Within HSE06@PBE, ordered Ge$_{0.5}$Si$_{0.5}$O$_2$ in P$\bar{4}$2$_1$m ((001) biaxial strain, ε = +1.2%) is found to have a theoretical direct band gap of 4.817 eV.

Within r2SCAN meta-GGA, GeIn in Pm$\bar{3}$m is found to have a DOS near E$_F$ (about ±0.2 eV) of 0.484 states/eV per atom and an avg. Fermi velocity v$_F$ of 12.74 10⁵ m/s.

In$_6$P$_5$As in P3m1 was studied in DFT (PBEsol), where its elastic constant C$_{33}$ equals 121.1 GPa and its elastic constant C$_{44}$ equals 27.39 GPa.

PbVO$_3$ in P4mm (AFM stacking of FM (110) layers) was studied in DFT (PBE) (remark: doubtful: it includes the strain energy of another functional's geometry), where its ΔE with respect to the FM-initialized state equals -23.52 meV per V atom.

InB$_5$N$_6$ in P$\bar{6}$2m was studied in r2SCAN+D3(BJ) (remark: doubtful), where its hole conductivity effective mass (directional harmonic mean) equals 0.747 m0.

Within HSE06@PBE, Mg4CdO5 in Immm (at 8 GPa) is found to have a theoretical direct band gap of 4.786 eV.

ZrMnSn$_2$ in Pmm2 (spin-restricted) was studied in DFT (PBEsol) (remark: doubtful), where its energy referenced to the solution from a ferromagnetic initial guess equals 501.9 meV per Mn atom.

Within DFT (PBEsol), ordered InP$_{0.25}$Sb$_{0.75}$ in Pmm2 is found to have an average volume per atom of 32.1 A^3/atom.

VTaO4 in Pnc2 was studied in PET-OMat-S (machine-learned potential), where its bulk modulus B equals 192 GPa.

Within B3LYP, ordered Sc$_{0.5}$Ga$_{0.5}$N in Pna2$_1$ is found to have a theoretical band gap of 4.91 eV.

Mn$_3$Co$_3$AsP$_2$ in P$\bar{6}$2m was studied in PET-OMat-S (machine-learned potential), where its heat of formation equals -0.49 eV atom⁻¹.

ruthenium diselenide in Pa$\bar{3}$ was studied in PBE+D3(BJ), where its VRH shear modulus G equals 100.4 GPa, its aggregate Young's modulus Y (VRH) equals 247.4 GPa, its elastic constant C$_{11}$ equals 335.7 GPa, its elastic constant C$_{12}$ equals 62.43 GPa and its elastic constant C$_{44}$ equals 81.60 GPa.

Si$_3$GeSn$_2$ in Imm2 (under uniaxial strain of -0.8% in the [001] direction) was studied in PET-OMAD-S (machine-learned potential), where its average volume per atom equals 24.7 A^3/atom.

Within DFT-LDA, LuAu2 in I4/mmm is found to have a theoretical band gap of 0.00 eV.

zinc-blende beryllium sulfide in F$\bar{4}$3m was studied in GW (G₀W₀@LDA), where its theoretical band gap equals 4.68 eV. As measured, it has a band gap of 5.5 eV.

Within DFT (PBEsol), La$_2$YLuO$_6$ in P3m1 is found to have a softest optical mode frequency at q = 0 (negative if unstable) of 63.93 1/cm, a mean electronic dielectric constant ε$_∞$ of 4.630, an isotropically averaged refractive index n(λ → ∞) of 2.152 and an optical birefringence (extraordinary minus ordinary) of -0.035.